[RPBE] SnGeTeSe, sheet (remark: doubtful: it includes the strain energy of another functional's geometry): mixing energy relative to isostructural SnGeSe2 and SnGeTe2 sheets = 6.079 meV atom⁻¹